DFT results

[DFT-r2SCAN] ordered Cd0.5Hg0.5S (space group No. 115): alloy formation enthalpy from the F-43m parent compounds HgS and CdS = 3.194 meV per atom
[PBE+D3] Cd5HgZn2Se8 (space group P3m1), Sb substituting for Cd (site 5 of 5), 6.67% Sb (remark: doubtful): total magnetic moment per cell = 0.335 Bohr magnetons, maximum atom-resolved spin moment = 0.217 Bohr magnetons
[DFT-r2SCAN] GeSi2N4 (space group No. 11), N_i^{0}, 28-atom cell, μi = μi(pure element) (remark: doubtful: it includes the strain energy of another functional's geometry): formation energy = 4.93 eV
[DFT-PBE] ordered ZnS0.5Se0.5 (space group No. 156), Li_Zn (next to 3 S and 1 Se), 5.56% Li doping: a-axis lattice constant = 3.929 Å, lattice parameter c = 6.510 Å, mean dopant–neighbour distance over the 4 closest atoms = 2.448 Å, change in average atomic volume = -0.097 %
[WC] ordered CdSe0.5S0.5 (space group No. 123) (remark: doubtful: it includes the strain energy of another functional's geometry): alloy formation enthalpy from the Fm-3m parent compounds CdS and CdSe = 16.14 meV per atom
[DFT (LDA)] PbSb2Te4 (space group No. 166) (remark: doubtful: it includes the strain energy of another functional's geometry): ΔHf = -0.16 eV per atom
[DFT-PBE] ordered W0.5Mo0.5SeTe (space group No. 187), W_i^{0}, 24-atom cell, μi = μi(pure element) (remark: doubtful: it includes the strain energy of another functional's geometry): formation energy = 4.73 eV
[DFT (LDA)] ordered Sn0.5Si0.5O2 (space group No. 113), (100) slab, 8.9 Å thick: theoretical bandgap = 1.70 eV
[HSE06@PBE] BiSbSe2Te (space group No. 10), ultrathin sheet, 1L: electron affinity (EA) = 4.47 eV
[DFT-PBEsol] Al4As3PO16 (space group No. 82): alloy formation enthalpy from the I-4 parent compounds AlAsO4 and AlPO4 = 1.869 meV per atom
[DFT (LDA)] ScAl2InN4 (space group Pmmm): volume per atom = 10.1 Å^3/atom
[DFT-PBE] anatase TiO2 (space group I41/amd), (100) surface, 7.6 Å film: surface energy γ = 0.49 J m⁻²; vs experiment: TiO2 (anatase, I41/amd): mean surface energy = 0.7 J/m²
[PBE+D3] ordered In0.2Ga0.4Al0.4P (space group No. 44): electron band mass = 0.35 m_0
[PBE+D3(BJ)] ZrPtS2Se2 (space group No. 6), ultrathin sheet, 1L (remark: doubtful): E_vac − E_VBM = 5.25 eV
[DFT-r2SCAN] GaAl2P2As (space group No. 44), (010) slab, 3.9 Å thick: E_vac − E_VBM = 5.87 eV
[DFT-PBE] PbSiGe2 (space group R3m), (11-20) surface, 4.2 Å film: electron affinity (EA) = 4.31 eV
[PW91] ordered SnSSe0.5Te0.5 (space group No. 156): DOS near EF (about ±0.4 eV) = 0.263 states/eV per atom
[DFT-PBEsol] YScN2, (110)-cut slab, approximately 10 Å thick, {100} in cubic notation: E_vac − E_VBM = 3.22 eV
[r2SCAN+D3(BJ)] NaBi (space group No. 123), Bi_i^{0}, 32-atom supercell: DOS near EF (about ±0.4 eV) = 0.350 states/eV per atom
[DFT (LDA)] Te (space group No. 65), (100) slab, 9.0 Å thick: theoretical bandgap = 0.00 eV; vs experiment: bulk Te (hexagonal, P3121): band gap = 0.33 eV
[rVV10] GeSb2Se2Te2 (space group No. 160), ultrathin sheet, 1L: ΔHf = -0.09 eV per atom
[DFT-r2SCAN] Mg5ZnO6 (space group Cmmm), (010) surface, 6.3 Å film: surface energy γ = 1.08 J m⁻²
[DFT-r2SCAN] rhombohedral CsGeBr3 (space group No. 160), Al_Ge, 1 in every 7 substituted (remark: doubtful: it includes the strain energy of another functional's geometry): ΔE_sub = -0.56 eV
[TPSS] Be2Zn3S4Se (space group R3m), neutral Se-on-S antisite (site 2 of 4), 40-atom cell, from the pure elements (remark: doubtful: it includes the strain energy of another functional's geometry): formation energy = 0.56 eV
[DFT-PBE] SiGeO4 (space group C2221): volume per atom = 15.3 Å^3/atom
[r2SCAN+rVV10+SOC] HfZrSnSe6 (space group No. 149) (remark: doubtful: it includes the strain energy of another functional's geometry): ΔHf = -1.12 eV per atom
[r2SCAN0] wurtzite InN, (11-20) slab, 10.7 Å thick: theoretical bandgap = 1.83 eV; vs experiment: bulk InN (P63mc): band gap = 0.7 eV (300 K, direct)
[r2SCAN+rVV10] Al2InGa3Sb6 (space group P31m), Cd substituting for Ga, 1 in 9 (remark: doubtful): ΔE_sub = 0.56 eV
[DFT-r2SCAN] Ti3PtSi4 (space group No. 6), B_i^{0}, 32-atom supercell: DOS near EF (about ±0.4 eV) = 0.482 states/eV per atom
[rSCAN] MgGeCSe (space group No. 25): electron band mass = 0.35 m_0
[MACE-MPA-0+D3(BJ) (machine-learned potential)] SnGeSi4O12 (space group No. 5): bulk elastic modulus = 40 GPa
[DFT-PBE] ordered Cd0.5Zn0.5Te (space group No. 156), (11-20) slab, 4.5 Å thick: average nearest-neighbor distance = 2.652 Å, slab thickness between the outermost nuclei = 2.943 Å, shortest interatomic distance = 2.603 Å